Formula	Space group	System	Theory	Result
Al2W3N6	Cm	(010) surface	DFT (r2SCAN)	surface energy 3.57 J/m²
Mn2FeS3	P63/mcm	-	DFT (r2SCAN)	net magnetic moment 0.00 μB per atom